Computed values

Calculations on TiO2:Pb,F (rutile, 1 Pb_Ti + 2 F_O in 16 f.u.) (most stable configuration found, cell and ions fully relaxed, C2 symmetry, ideal rutile axes (a ≤ b)) with LDA (remark: not checked against measurements; the rutile cell can't hold a distortion that may lower it; undoped rutile TiO2 comes out much too soft; includes local shifts around the defects) yield a mean Ti polar displacement ⟨u_a⟩ of 0.001 angstrom, an average Ti polar off-centering along b of 0.001 angstrom, an average polar shift of Ti in the c direction of 0.000 angstrom and an ionic dipole moment per unit volume from formal charges of 0.3 μC/cm2. With PBEsol, we obtain for perovskite-phase BaTiO3 with La occupying 2 of the Ba sites and Sc occupying 2 of the Ti sites in 8 formula units (one fully relaxed SQS supercell, Cm symmetry, a_pc ≤ b_pc ≤ c_pc) (remark: not checked against measurements; includes local shifts around the defects) a mean Ti polar displacement ⟨u_a⟩ of 0.094 angstrom, an average Ti polar off-centering along b of 0.094 angstrom and an average polar shift of Ti in the c direction of 0.106 angstrom.